Calculated properties

Calculations on an interstitial Hf solute atom in hydrogen-containing amorphous silicon nitride (SiN:H, 20% H) (EF at midgap) with PBEsol on r2SCAN geometries (remark: not checked against measurements; the glass is a bond-switching model; no lower charge was tried) yield a q of the most stable charge state of 0.00 e. With DD-r2SCAN, we obtain for a gold atom occupying a hafnium lattice site (AuHf) in hafnium zirconate (Pc, #7) (net spin moment: 1 μB for charge -2, 0 μB for charge -3) (remark: it has rearranged away from the named sites; such values missed their lab check) a vertical PL energy, conduction band electron captured by the defect at q = -2 of 1.15 eV and a Franck-Condon photoionization energy for electron release from charge -3 of 4.38 eV. With binary-encounter-Bethe (BEB) theory on G0W0 levels//ωB97X-D3(BJ), we obtain for gaseous WF6(SMe2) (name: (dimethyl sulfide)hexafluorotungsten) (remark: not checked against measurements) a peak electron-impact total ionization cross section (TICS) of 20.3 Å² and an incident electron energy at maximum ionization cross section of 97 eV. Calculations on a gain peak (mostly the C-O stretch of CO bonded to W; the lower in wavenumber of 2 such) in the infrared difference spectrum (after less before, reacting groups only, field normal to the surface, 20 cm-1 line width) of the step W(CO)5* → W(CO)4* + CO* (earlier: W(CO)6 dissociates at its bond to CO) on pristine Ru(0001) slab (cell area 1.0 nm²) with r2SCAN+rVV10 (remark: such values missed their lab check in r2SCAN+rVV10; the product may have lower forms) yield a harmonic frequency of 2052 1/cm. Calculations on a Si dangling bond (backed by two Si and one Ge) near the interface of SiO2 on Si0.5Ge0.5(001) strained to Si (0.8 Å into the Si0.5Ge0.5 from interface 2, total charge 0, reaction: Si-H + NH3 → Si-NH2 + H2) with r2SCAN+rVV10 + transition-state theory with a kT/h prefactor (remark: one path at one site in one model; may include a change elsewhere in the stack; not checked against measurements) yield a log10 of the zero-point-energy-corrected forward reaction frequency in Hz (s⁻¹) at 125 °C of 2.5, a log10 of the zero-point-energy-corrected forward reaction frequency in Hz (s⁻¹) at 400 °C of 7.0, a common logarithm of the zero-point-corrected back-reaction rate in s⁻¹ at 125 °C of 0.2 and a common logarithm of the zero-point-corrected back-reaction rate in s⁻¹ at 400 °C of 5.6. Calculations on the gas-phase reaction Mo(Me-amd)3 → Mo(Me-amd)2 + Me-amd (Me-amd: N,N'-dimethylacetamidinato) with a collision-limit estimate on PBE0-D3(BJ) (remark: not checked against measurements) yield a log10 of the upper-bound first-order rate constant (s⁻¹) in the high-pressure limit at 200 °C of -16.1, a log10 of the upper-bound first-order rate constant (s⁻¹) in the high-pressure limit at 300 °C of -9.8 and a log10 of the upper-bound first-order rate constant (s⁻¹) in the high-pressure limit at 400 °C of -5.3. With rev-vdW-DF2, we obtain for adsorbed AlH(CH3)2 on the Al-terminated (001) surface of θ-CuAl2 with a 1-dimethylamino-2-propoxide (dmap) precoverage of 2.2 per nm² (1.83 nm² cell, dmap: 1-dimethylamino-2-propoxide) (remark: the layer rearranges into a higher form than its reference, and a lower one may exist) a shortest Al_ads–Al_surf distance of 3.17 Å, a nearest surface Al distance from adsorbate H of 1.75 Å, a max. Al-C bond length (adsorbate) of 1.99 Å and an Al–H bond distance in the adsorbate of 1.70 Å. Calculations on a Ga atom (neighbours O at 1.84, 1.89, 1.92 and 2.01 Å; H at 1.71 Å; nearest metal Ga at 2.90 Å; 1.71 Å from the defect) at interstitial H (charge -1; as H on metal; nearest metals Ga at 1.7 Å, Ga at 2.0 Å, In at 3.1 Å, In at 3.1 Å and In at 3.3 Å) in amorphous oxide of In and Ga in the atomic ratio 1:1 with HSE06 on r2SCAN geometries (remark: such values missed their lab check; a learned potential made the glass; usually not the lowest form at this charge; the sign means little, as η is near 1) yield a NQCC C_Q for Ga-71 of 9.9 MHz and an electric-field-gradient (EFG) asymmetry η of 0.99.